Computed values

| compound | symmetry | case | theory | remark | weakest principal silicon-29 hyperfine coupling [MHz] | middle principal silicon-29 HFC value by magnitude [MHz] | largest-magnitude principal value of the ²⁹Si hyperfine tensor [MHz] |
|---|---|---|---|---|---|---|---|
| 4H-SiC | - | vacancy–phosphorus complex (Va_Si–P_Si), 4H polytype, charge 0, spin 3/2, on the hexagonal site of Si and the quasi-cubic site of Si, about Cs symmetry, nucleus: Si with 4 C at 1.84 to 1.91 Å, 1.84 Å from the atom with the most spin, mean of 2 alike | hybrid DFT (HSE06) | the isotropic part lacks core polarization | 9.66 | 10.3 | 10.6 |
| Si | - | vacancy–tin complex (Va_Si–Sn_Si), charge -1, spin 1/2, about C2h symmetry, nucleus: Si with 3 Si at 2.34 to 2.40 Å and 1 Sn at 2.84 Å, with the most spin, mean of 4 alike | hybrid DFT (HSE06) | sensitive to the k-mesh; the isotropic part lacks core polarization | -129 | -130 | -188 |
| beta-Si3N4 | - | chromium at the silicon position (Cr_Si), charge +1, spin 1/2, about Cs symmetry, nucleus: Si with 4 N at 1.72 to 1.76 Å, 3.11 Å from the atom with the most spin, mean of 2 alike | hybrid DFT (HSE06) | the isotropic part lacks core polarization | -2.16 | -2.75 | -4.38 |
| α-quartz SiO2 | P3221 | C on Si's site next to Ge on Si's site, charge +1, spin 1/2, about C1 symmetry, nucleus: Si with 4 O at 1.60 to 1.66 Å, 1.66 Å from the atom with the most spin | hybrid DFT (HSE06) | the isotropic part lacks core polarization | 37.1 | 39.7 | 40.2 |